According to r2SCAN+rVV10, MgBe2Te2Se in P3m1 has an elastic shear modulus of 29 GPa and a Young's modulus (Y) of 73 GPa.
According to r2SCAN, Ni₈Al₂Si in #123 has an elastic shear modulus of 88 GPa and a Young's modulus (Y) of 231 GPa.
At the r2SCAN level, Ti₂Co₂AlSi in #11 shows an elastic shear modulus of 72 GPa and a Young's modulus (Y) of 184 GPa.
According to r2SCAN, Ni₅AlP in #123 has an elastic shear modulus of 104 GPa and a Young's modulus (Y) of 267 GPa.
At the r2SCAN level, CuMgBeAlS₄ in #82 shows an elastic shear modulus of 37 GPa and a Young's modulus (Y) of 95 GPa.
At the r2SCAN+D4 level, Bi3Sb2Br2F13 in Cc shows an elastic shear modulus of 18 GPa and a Young's modulus (Y) of 43 GPa.
According to r2SCAN, ScCo₂P₂ in #139 has an elastic shear modulus of 105 GPa and a Young's modulus (Y) of 264 GPa.
According to r2SCAN, Cu₇Al in #225 has an elastic shear modulus of 56 GPa and a Young's modulus (Y) of 150 GPa.
According to r2SCAN, Ba₃PtZrSe₃S₃ in #9 has an elastic shear modulus of 23 GPa and a Young's modulus (Y) of 59 GPa.
According to r2SCAN, thallium indium disulfide (TlInS₂) in #166 has an elastic shear modulus of 26 GPa and a Young's modulus (Y) of 66 GPa.
At the r2SCAN level, CaMgGeO₄ in #62 shows an elastic shear modulus of 55 GPa and a Young's modulus (Y) of 139 GPa.
According to r2SCAN, Ti₄N₅ in #115 has an elastic shear modulus of 71 GPa and a Young's modulus (Y) of 178 GPa.
According to r2SCAN, W₅Ni₂Rh₃Ir₆ in #6 has an elastic shear modulus of 157 GPa and a Young's modulus (Y) of 407 GPa.
At the r2SCAN+rVV10 level, MnNbO5 in P4/n shows an elastic shear modulus of 51 GPa and a Young's modulus (Y) of 117 GPa.
At the r2SCAN+rVV10 level, ScSbO₄ in #13 shows an elastic shear modulus of 90 GPa and a Young's modulus (Y) of 232 GPa.
According to r2SCAN, Mo8GeSi15 in P4mm has an elastic shear modulus of 193 GPa and a Young's modulus (Y) of 446 GPa.
At the r2SCAN+rVV10 level, SrZn4Se5 in P213 shows an elastic shear modulus of 25 GPa and a Young's modulus (Y) of 65 GPa.
At the r2SCAN+rVV10 level, germanium disulfide (GeS₂) in #166 shows an elastic shear modulus of 12 GPa and a Young's modulus (Y) of 31 GPa. Measurements on GeS2 (amorphous) find a shear modulus of 8.9 GPa and a Young's modulus of 20 GPa.
At the r2SCAN+rVV10 level, Sc₄Hf₃S₁₂ in #12 shows an elastic shear modulus of 28 GPa and a Young's modulus (Y) of 68 GPa.
At the r2SCAN level, LaFeGe₂O₇ in #5 shows an elastic shear modulus of 38 GPa and a Young's modulus (Y) of 100 GPa.
According to r2SCAN, TaIr₇ in #225 has an elastic shear modulus of 228 GPa and a Young's modulus (Y) of 564 GPa.
According to r2SCAN+rVV10, CsGaSe₂-mC16 has an elastic shear modulus of 8 GPa and a Young's modulus (Y) of 20 GPa.
At the r2SCAN level, ordered In₀.₅Ga₀.₅As in #112 shows an elastic shear modulus of 36 GPa and a Young's modulus (Y) of 92 GPa.
At the r2SCAN level, chalcopyrite CuAlS2 in I-42d shows an elastic shear modulus of 38 GPa and a Young's modulus (Y) of 100 GPa.
According to r2SCAN, ordered Ga₀.₂₅Al₀.₇₅P in #31 has an elastic shear modulus of 52 GPa and a Young's modulus (Y) of 130 GPa.
According to r2SCAN, Ca₃Zn₃W₂O₁₂ in #230 has an elastic shear modulus of 61 GPa and a Young's modulus (Y) of 157 GPa.
At the r2SCAN level, Ti₄Mo₅Al₂₃ in #123 shows an elastic shear modulus of 84 GPa and a Young's modulus (Y) of 209 GPa.
According to r2SCAN, Sr₅Bi₃O₁₂ in #2 has an elastic shear modulus of 54 GPa and a Young's modulus (Y) of 140 GPa.
According to r2SCAN+rVV10, Rh₂GaAs in #4 has an elastic shear modulus of 53 GPa and a Young's modulus (Y) of 138 GPa.
At the r2SCAN+U level, mariinskite (beryllium chromite) shows an elastic shear modulus of 127 GPa and a Young's modulus (Y) of 321 GPa.
At the r2SCAN level, Pd₆AuAl in #123 shows an elastic shear modulus of 43 GPa and a Young's modulus (Y) of 118 GPa.
At the r2SCAN+rVV10 level, Rb31Ga(BF4)2Br24Cl6 in Cmm2 shows an elastic shear modulus of 7 GPa and a Young's modulus (Y) of 19 GPa.